Task: estimate the LDA on r2SCAN+rVV10 geometries result for a shorted capacitor of wurtzite Al0.67Sc0.33N (0001) between Ti-ended TiN(111) electrodes (8 cation planes thick, ordered alloy with zigzag chains of the rarer cation, rock-salt TiN strained to fit the film, abrupt single-domain model, with W in place of the metal of the electrode's first plane at its top interface) (remark: not checked against measurements; the electrode is strained by up to 5.6%; an electrode reconstructed; such voltages were far off in lab checks, mostly with the wrong sign).
Answer: (φn^top − φn^bottom)/e at zero displacement field -0.10 V

Task: estimate the r2SCAN+rVV10 result for the 16-formula-unit anatase TiO2 cell containing 1 Bi_Ti and 1 F_O (most stable of the configurations tested, unstressed, P1 space group) (remark: not checked against measurements; functionals give different space groups).
Answer: average bond length dav of Ti 1.942 Å, shortest Ti–ligand distance 1.819 Å, effective coordination number of Ti 5.8, largest deviation of Ti from its ideal lattice site 0.24 Å, average bond length dav of Bi 2.261 Å and shortest Bi–ligand distance 2.170 Å

Q: What does rev-vdW-DF2 give for the reaction Mo(PhEt)2* + O* → Mo(PhEt)* + cyclo[C(CH2CH3)CHCH(O)CHCHCH]* on Mo(111) (PhEt: ethylbenzene) (remark: this method puts whole depositions too far uphill; an adsorbate's ring lies on the surface, and has nearly left its metal)?
A: The reaction energy at infinite separation of the adsorbed species is -1.99 eV.

Task: estimate the r2SCAN ΔSCF on r2SCAN+rVV10 geometries result for a surface Rh atom (bonded to 9 Rh, and to Cl and Ga of the adsorbate; 0.1 Å above the adsorbate-free surface's top heavy atom) beside reacted GaCl3 (split into ClGa (on Rh) and 2 × Cl (on Rh)) on Rh(111) (clean surface) (adsorbate coverage of 1.01 per nm²) (remark: its lab check passed, but had no case like this; other products may be lower).
Answer: EB(Rh 3d5/2) (EF = 0, calibrated to one experimental line) 306.87 eV, Rh 3d5/2 core-level shift with respect to the substrate line -0.35 eV, Rh 3d5/2 core-level shift excluding final-state screening, relative to the same line of the substrate -0.44 eV and final-state contribution to the Rh 3d5/2 core-level shift relative to the substrate peak 0.09 eV